Calculated properties

Compound, Space group, System, Method, Lattice constant a [angstrom], Lattice constant b [angstrom], c-axis lattice parameter [angstrom], Theoretical density [g/cm^3], Nearest-neighbor distance averaged over all atoms [angstrom], Shortest Si–neighbor distance in the first coordination shell [angstrom]
monoclinic ordered TiSi0.75Ge0.25, "P2/m, No. 10", -1.5% strain applied along the [100] axis, GGA-PBE, 4.299, 3.668, 7.621, 4.824, 2.631, 2.607